Formula  Space group  System  Theory  Remark  Result  experiment
WO3  P4/nmm  +0.75% biaxial strain in the (001) plane  PET-OMat-S (machine-learned potential)  doubtful  energy relative to the unstrained cell 2.872 meV/atom; mean in-plane stress, positive in tension 4.448 GPa  -
phase III KNO3  -  -  GGA-PBE  -  lowest optical phonon at the zone centre (negative if imaginary) 68.93 cm⁻¹; mean electronic relative permittivity 2.133; long-wavelength refractive index (mean over directions) 1.460; birefringence (extraordinary less ordinary index) -0.202  KNO3 (Pnma): refractive index 1.335 (at 589 nm, lower of two listed indices); KNO3 (orthorhombic nitre, Pnma): size of the birefringence 0.17 (at 589 nm)
A7 Sb  -  -  DFT-LDA  -  highest zone-centre vibration of the computed cell 142.3 cm⁻¹  -
chromium silver oxide (Cr8AgO13)  R-3, rhombohedral  -  PBE+U  -  formation energy -2.06 eV/atom  -